Calculated properties

Calculations on a v_O center in H1 Hg1 N1 O4 (#14) (4e site (0.44, 0.2, 0.5)) with r²SCAN+rVV10 with HSE06 band edges (remark: further charges may be stable) yield a (+1/+2) defect level above the top of the valence band of 0.36 eV, a (+1/+2) defect level below the bottom of the conduction band of 3.42 eV, a (0/+1) defect level above the top of the valence band of 1.41 eV and a donor ionization energy (0/+1) of 2.37 eV. Calculations on S3 Ta2(101̄) surface (#11) (top layer S, then S and S) with r²SCAN yield a surface relaxation Δz of the outer S atoms (relative to the slab center, outward positive) of -0.07 Å.